First-principles data

rev-vdW-DF2 gives the band of the Si-O stretch of O bonded to C and Si (mixed with the symmetric Si-O stretch of O bonded to two Si; O-C stretch of CH3 bonded to O; 2 modes per cell) at the reacting site after the step O-H* + Si(nPr)(OMe)3 → O-Si(OMe)3* + C3H8 on amorphous SiO₂ surface carrying 4.1 × 10¹⁴ OH/cm² (in-plane cell area of 1.5 nm²) (remark: one small patch, and a learned potential made the glass; the product may have lower forms) an average length of the stretching bonds of 1.642 angstrom.